Calculated properties

Q: What does r2SCAN+rVV10 give for MoGaOCl4 (space group C2, No. 5)?
A: The mean Ga-site bond distance (CN = 8) is 3.180 Å.